Computed values

crystal & space group & case & functional & remark & formation energy relative to that of P's most stable site (extreme Ti-rich limit, where a native defect costs no energy) [eV] & formation energy relative to that of P's most stable site (extreme Si-rich limit, where a native defect costs no energy) [eV] & formation energy relative to that of P's most stable site (chemical potentials midway between their two extremes) [eV] \\
\hline
titanium monosilicide (TiSi) & Pnma & off-center P_Ti & DFT (PBEsol) & not checked against measurements & 6.83 & 0.16 & 3.49 \\